Calculated properties

We ran r2SCAN on a neutral O vacancy defect in Fr5PtPoO2 (P4/mmm) (36-atom supercell) (remark: doubtful: the average over energy may be far from the value at the Fermi level itself, and can even change the other way) and found that its density of states N(E) averaged over approximately EF ± 0.4 eV is 0.513 states/eV per atom.